Computed values

Task: estimate the PBE0-D3(BJ)//ωB97X-D3(BJ) result for gaseous AlCl2(NSi2H6) (name: dichloro(disilylamido)aluminium) (remark: not checked against measurements).
Answer: adiabatic ionization energy 9.28 eV, AEA 1.29 eV and vertical detachment energy (VDE) of the anion 2.58 eV

Q: What does transition-state theory on HSE06-D3(BJ) on r²SCAN+rVV10 geometries give for one HF molecule on free-standing graphene with a single-ring six-atom vacancy cluster edged by 6 C-H groups (one H per rim carbon) (remark: not checked against measurements; rough, by a factor of ten or more; no tunnelling)?
A: The log₁₀ of the per-pore translocation rate in s⁻¹ from gas at 25 °C and 1 bar is -9.4 and the log₁₀ of the per-pore translocation rate in s⁻¹ from gas at 400 °C and 1 bar is -1.1.

Task: estimate the r²SCAN+rVV10 result for an interstitial Mo atom in ZB indium arsenide.
Answer: nearest-neighbour distance dNN of Mo (neighbour: As), charge +3 2.54 Å, nearest-neighbour distance dNN of Mo (neighbour: As), charge +2 2.60 Å and nearest-neighbour distance dNN of Mo (neighbour: As), charge +1 2.68 Å

Q: What does DFT (r2SCAN) give for a disordered bcc W₀.₈₃₃Ti₀.₁₆₇ alloy slipped on (110) by half the Burgers vector 1/2[11̄1] (neglecting segregation) (remark: not checked against measurements)?
A: The GSFE is 1708 mJ/m².

Task: estimate the LAK on r²SCAN geometries result for an O atom (neighbours Ga at 1.82 Å (which has 3 O), In at 2.11 Å (5 O), Ga at 2.21 Å (5 O); 2.68 Å from the defect) at an O vacancy (charge +1; the missing O was bonded to 4 Ga; nearest metals Ga at 1.9 Å, Ga at 2.1 Å, Ga at 2.4 Å, Ga at 2.4 Å and Ga at 3.2 Å) in amorphous In-Ga oxide (In:Ga = 1:5) (remark: a learned potential made the glass; this form is never the stable one in HSE06).
Answer: s-like net spin within the atom's PAW radius 0.007 electrons and p-projected spin density integrated over the atomic PAW sphere 0.073 electrons

Q: What does DFT (r2SCAN) give for Ru at the coincidence interface of Rh(111) with Ti-terminated TiN(111) (most stable site, one solute atom per 1.00 nm², matched at 16:13 surface cells, rotated by 13.9°, TiN strained by -0.4% and -0.4%) (remark: an idealized interface, with no sites tried inside the TiN)?
A: The shortest Ru-Rh distance from the solute is 2.63 Å, the Bader charge of the Ru solute is 0.22 e, the Hirshfeld magnetic moment of the ruthenium solute is 0.00 μ_B and the Voronoi atomic volume of segregated Ru is 13.5 Å3.

Task: estimate the RPBE//r²SCAN+rVV10 result for the reaction CH3(g) + H* → CH4(g) (abstraction by a radical) at a surface Si atom at a step's edge on hydrogen-terminated 4H-SiC (0001̄) with bilayer-height steps (surface supercell of 2.62 nm²) (remark: not checked against measurements).
Answer: energy of adsorption before reaction, with negative values for bound states 0.08 eV, overall reaction energy, from separated reactants to separated products -0.98 eV, reaction energy to the adsorbed product state, referenced to the separated reactants, before desorption -0.91 eV and desorption energy of the gas-phase product -0.07 eV

Task: estimate the LDA on r²SCAN+rVV10 geometries result for C in place of N at the 180° domain wall on (21-30) in wurtzite AlN (an IDB* with a kink every 2½ cells, whose step moves those kinks, charge -1, one defect per 82 Å² of wall) (remark: not checked against measurements).
Answer: DW migration barrier, defect-free, same wall area 0.976 eV

Task: estimate the ωB97X-D3(BJ) result for gaseous HfF2(NH3) (name: amminedifluorohafnium).
Answer: Hirshfeld charge on Hf 0.34 e, Hirshfeld charge on each F atom -0.29 e and Hirshfeld charge of the ammine ligand 0.25 e

Task: estimate the r²SCAN ΔSCF on r²SCAN+rVV10 geometries result for a C atom (in a molecule with no bond to the surface; bonded to 3 H and C) of intact adsorbed BuNH2 on SiO₂ (amorphous, 4.1 surface OH per nm²) (adsorption density 0.69 nm⁻²) (remark: not checked against measurements; one small patch, and a learned potential made the glass; the surface is metastable, as it has a lower form).
Answer: core-level C 1s binding-energy shift (relative to C bonded to 3 H and C in gaseous BuNH2) -1.07 eV, initial-state part of the C 1s shift (relative to C bonded to 3 H and C in gaseous BuNH2) -0.17 eV and final-state (screening) part of the C 1s shift (relative to C bonded to 3 H and C in gaseous BuNH2) -0.90 eV

Task: estimate the DD-RSH-CAM result for a Sn-on-Ca substitution in calcium fluoride [Fm3̄m, #225].
Answer: nearest-neighbour distance dNN of Sn (neighbour: F), charge -4 2.38 Å and tin displacement from the lattice site in the -4 charge state 0.81 Å

Task: estimate the r²SCAN+rVV10 result for tetragonal (P42/nmc) ZrO2 with Y on 6.25% of the cation sites, Ti on 3.12% of the cation sites and compensating vacancies on 1.56% of the O sites (stress-free, one quasi-random Zr29Y2TiO63 cell).
Answer: Born effective charge Z* of Y (average) 4.02 e, Born effective charge Z* of Zr (average) 5.42 e, Born effective charge Z* of Ti (average) 4.93 e and Born effective charge Z* of O (average) -2.70 e